Calculated properties

Formula	System	Functional	Remark	Transition-state level, with the zero of energy at the separated reactants [eV]	Transition-state energy relative to the adsorbed state [eV]	Shift of the transition-state energy by the inhibitor, inhibited less uninhibited surface, each at its best site [eV]
a-SiO<sub>2</sub> with an OH site density of 4.1 sites/nm²	reaction O-H* + Ru(tmm)(CO)3 → O-Ru(CO)3(tmm·H)* (Ru(tmm)(CO)3 = tricarbonyl(trimethylenemethane)ruthenium) at a full inhibitor layer of 2,2,6,6-tetramethyl-3,5-heptanedione (enol) (bound by Hthd + OH* → C11H19O2* + H2O; 1.4 per nm²), 1.45 nm² supercell	rev-vdW-DF2//r²SCAN+rVV10	not checked against measurements; an unconfirmed saddle; one patch of a glass that a learned potential made; the reference layer relaxed to a lower form; the slab has a lower form	1.59	2.09	1.36